DFT results

DFT (r2SCAN) gives O_i in amorphous InGaZnO4 generated with a cooling rate of 270 K/ps (site relaxing to an O–O peroxide dimer in the 0 charge state, with neighbors Ga at 1.95 Å and Zn at 2.02 Å on one end, Zn at 1.95 Å and In at 2.15 Å on the other) (remark: a learned potential made the glass; not checked against measurements, and a related check on crystals missed; the RPA puts such levels lower in energy; one site in one model) an Ec − ε(0/-2) of 0.87 eV.